[MACE-MPA-0+D3(BJ) (machine-learned potential)] Sc1 Se3 Si1 (space group No. 148): volume = 23 Å³ per atom